HISS predicts that the vacancy-H pair (Vac(C)–H(i)) in 4H-carborundum (at the k site of C, total magnetic moment 0 μ_B for q = +1 and 1 μ_B for q = 0) has a generalized coordinate change ΔQ, charge states +1/0 of 1.26 amu^½ Å and a ΔR_max between charge states +1 and 0 of 0.26 Å.

DD-r2SCAN predicts that C on the O site (C(O)) in rutile tin(IV) oxide (N↑ − N↓ equivalent to 0 μB at q = +6 and 1 μB at q = +5) (remark: it has rearranged away from the named sites; the same atoms are lower as another defect; one charge is never the lowest (negative U); an unsure charge correction) has a generalized coordinate change ΔQ, charge states +6/+5 of 3.39 amu^½ Å and a ΔR_max between charge states +6 and +5 of 0.17 Å.

HSE06 gives the Ga vacancy (V_Ga) near the Al2O3/Ga-terminated GaAs(001) interface (interface 1, upper (001) surface of GaAs, cation-terminated, adjoining Al2O3: site 0.1 Å within GaAs, bonded to 2 As + 3 O) (remark: one site in one model; includes a wider rearrangement of the stack; not converged with the cell's size; this method missed its lab check; includes rebonding) an offset ΔQ of the potential energy minima in the configuration coordinate diagram, -1/-3 of 27.5 amu^½ Å.

HISS gives the C interstitial (C(i)) in baddeleyite (zirconium oxide) (N↑ − N↓ equivalent to 1 μB at q = +1 and 0 μB at q = 0) (remark: one charge is never the lowest (negative U)) a generalized coordinate change ΔQ, charge states +1/0 of 2.02 amu^½ Å and a ΔR_max between charge states +1 and 0 of 0.24 Å.

DD-r2SCAN predicts that Y on Al's site next to a vacancy of O in α-Al2O3 (space group R-3c) (net spin 0 μB at charge +2 and 1 μB at charge +1, in a metastable form at charge +1) has a generalized coordinate change ΔQ, charge states +2/+1 of 1.67 amu^½ Å and a ΔR_max between charge states +2 and +1 of 0.20 Å.

r²SCAN gives Hg on the Ti site (Hg(Ti)) in antiferrodistortive strontium titanium oxide (N↑ − N↓ equivalent to 0 μB at q = +2 and 1 μB at q = +1) (remark: one charge is never the lowest (negative U); depends on the cell's size; may include a distortion of the host itself) a generalized coordinate change ΔQ, charge states +2/+1 of 1.68 amu^½ Å and a ΔR_max between charge states +2 and +1 of 0.12 Å.

DD-r2SCAN predicts that an O vacancy defect (Vac(O)) in tetragonal tin(II) oxide (N↑ − N↓ equivalent to 1 μB at q = +1 and 0 μB at q = 0) (remark: one charge is never the lowest (negative U)) has a generalized coordinate change ΔQ, charge states +1/0 of 3.22 amu^½ Å and a ΔR_max between charge states +1 and 0 of 0.14 Å.

r²SCAN gives Ta on the Al site (Ta(Al)) in w-aluminium nitride (N↑ − N↓ equivalent to 1 μB at q = +1 and 2 μB at q = 0) a generalized coordinate change ΔQ, charge states +1/0 of 1.97 amu^½ Å and a ΔR_max between charge states +1 and 0 of 0.13 Å.